Simulation summary

formula  space group  system  functional  remark  result
ZnSnF6  R-3  F vacancy, in the growth that favours it most  r²SCAN with HSE06 band edges  -  formation energy in the +1 charge state with the Fermi level at the valence band maximum -2.99 eV; formation energy in the 0 charge state with the Fermi level at the valence band maximum 1.62 eV; formation energy in the -1 charge state with the Fermi level at the valence band maximum 6.53 eV
Sc₂SeS₂  #71  Er(Sc), at the defect's most favorable μ limit  r²SCAN with HSE06 band edges  -  formation energy in the +2 charge state with the Fermi level at the valence band maximum 0.82 eV; formation energy in the 0 charge state with the Fermi level at the valence band maximum 0.14 eV
MgCrO₄  #63  Tb(Mg), reservoirs: phases into which the host would decompose  r²SCAN with HSE06 band edges  further charges may be stable  formation energy in the +1 charge state with the Fermi level at the valence band maximum -1.68 eV; formation energy in the 0 charge state with the Fermi level at the valence band maximum 0.82 eV
ullmannite-type IrSbSe  P213  interstitial H, in the growth that favours it most  r²SCAN with HSE06 band edges  -  formation energy in the +1 charge state with the Fermi level at the valence band maximum 0.53 eV; formation energy in the 0 charge state with the Fermi level at the valence band maximum 2.28 eV; formation energy in the -1 charge state with the Fermi level at the valence band maximum 3.49 eV